Calculated properties

1. AlBP2 (C2/m), S substituting for P (next to 1 Al, 2 B and 1 P), 1 in 24: LDA electronic density of states near the Fermi level (within about 0.4 eV) 0.103 states/eV per atom
2. Sn (Fm-3m): GGA-PBEsol lattice constant a 4.728 angstrom, D_calc 7.460 g cm⁻³, average nearest-neighbor distance 3.343 angstrom, minimum nearest-neighbour distance 3.343 angstrom [experiment: Sn (body-centred tetragonal, I41/amd): density 7.28 g/cm³]
3. C49 Si2Zr, (0 0 1) slab, 3.7 Å film: GGA-PBE electronic density of states near the Fermi level (within about 0.2 eV) 0.556 states/eV per atom
4. Al2Ga2SSeTe2 (P3m1): PET-OMAD-S+D3(BJ) (machine-learned potential) atomic volume 25 Å³/atom
5. ferroelectric LiO3Ta (R3c): r²SCAN B0 134 GPa [experiment: bulk modulus 126.36 GPa (trigonal, 298 K, Hill average of measured adiabatic single-crystal elastic constants)]
6. Cu2Sb-type AlGeMn, (1 0 0) slab, 5.8 Å film: GGA-PBEsol E_vac − EF 4.6 eV
7. N5Nb4Ta (I4/m), (0 0 1) slab, 4.3 Å film: PET-MAD-S 1.6 (machine-learned potential) surface formation energy 1.2 J m⁻²
8. As2CuNiSr (I-4m2), As-site Ge, 1 in 10: GGA-PBE substitution energy E_sub 0.3 eV
9. C3Ta2Ti (C2/m): GGA-PBEsol formation energy from the elements -0.8 eV atom⁻¹
10. HfZr2N3 (P-3m1), (10-10) surface, 8.4 Å film: r²SCAN electronic density of states near the Fermi level (within about 0.2 eV) 0.433 states/eV per atom
11. Ca6SnGeO2 (P4/mmm): GGA-PBEsol (remark: doubtful) single-crystal elastic constant C44 52.89 GPa, Voigt-Reuss-Hill Poisson ratio ν_VRH 0.191, longitudinal wave velocity of the polycrystalline aggregate 5.855 km/s, polycrystalline shear wave velocity 3.618 km/s, Debye temperature from elastic constants 430.2 K
12. Sb2SeTe2 (Pm): MACE-MPA-0+D3(BJ) (machine-learned potential) G_Hill 16.66 GPa, aggregate Young's modulus Y (VRH) 42.78 GPa